Simulation summary

bixbyite In$_{2}$O$_{3}$ (Ia$\bar{3}$, No. 206), point defect Hg$_{\mathrm{In}}$, charge +1, on the In site with 6 O at 2.13 to 2.23 Å, atom: In with 6 O at 2.11 to 2.27 Å, 3.4 Å from the defect by r²SCAN -> ground-state q$_{Bader}$(In) 1.93 e, Δq$_{Bader}$(In) relative to the pristine bulk 0.00 e
zincblende InP (F$\bar{4}$3m, No. 216), H$_{\mathrm{i}}$-V$_{\mathrm{P}}$ associate, charge +2, atom: In with 3 P at 2.50 to 2.51 Å, 3.0 Å from the defect by r²SCAN -> ground-state q$_{Bader}$(In) 0.79 e, Δq$_{Bader}$(In) relative to the pristine bulk -0.03 e